{"compound": "tetragonal NbP", "space_group": "I4_1md, No. 109", "system": "(1 1 0) facet, d_slab = 4.7 Å", "method": "PBEsol", "average nearest-neighbor distance [angstrom]": 2.484, "extent of the slab's atomic coordinates along the surface normal [angstrom]": 3.772, "minimum distance between any two atoms [angstrom]": 2.451}
{"compound": "InS", "space_group": "P-6m2", "system": "sheet, 2 layers", "method": "PBE+D3(BJ)", "average nearest-neighbor distance [angstrom]": 2.530, "geometric thickness (center to center of the outermost atoms) [angstrom]": 13.23, "average layer-to-layer distance [angstrom]": 8.055}
{"compound": "hexagonal MoP", "system": "(11-20) facet, d_slab = 6.4 Å", "method": "PBEsol", "average nearest-neighbor distance [angstrom]": 2.394, "extent of the slab's atomic coordinates along the surface normal [angstrom]": 5.067, "minimum distance between any two atoms [angstrom]": 2.361}
{"compound": "In2NP", "space_group": "P3m1", "system": "(11-20) surface, 3.8 Å film", "method": "PBEsol", "average nearest-neighbor distance [angstrom]": 2.152, "extent of the slab's atomic coordinates along the surface normal [angstrom]": 3.022, "minimum distance between any two atoms [angstrom]": 2.044}
{"compound": "As", "space_group": "Cmce", "system": "sheet, 1 layer", "method": "r2SCAN+D3(BJ)", "average nearest-neighbor distance [angstrom]": 2.466, "geometric thickness (center to center of the outermost atoms) [angstrom]": 2.365, "a-axis lattice constant [angstrom]": 3.626, "b [angstrom]": 4.744}
{"compound": "rhombohedral SnHgSeTe", "space_group": "R3m, No. 160", "system": "isolated sheet, 1L", "method": "PBE+D3(BJ)", "average nearest-neighbor distance [angstrom]": 2.785, "geometric thickness (center to center of the outermost atoms) [angstrom]": 5.091, "a-axis lattice constant [angstrom]": 4.416}
{"compound": "tetragonal AgAu", "space_group": "P4/mmm, No. 123", "system": "(1 0 1) facet, d_slab = 14.1 Å", "method": "PBEsol", "average nearest-neighbor distance [angstrom]": 2.850, "extent of the slab's atomic coordinates along the surface normal [angstrom]": 11.74, "minimum distance between any two atoms [angstrom]": 2.839}
{"compound": "In3NAs2", "space_group": "P3m1", "system": "(11-20) surface, 4.0 Å film", "method": "PBEsol", "average nearest-neighbor distance [angstrom]": 2.328, "extent of the slab's atomic coordinates along the surface normal [angstrom]": 3.046, "minimum distance between any two atoms [angstrom]": 2.069}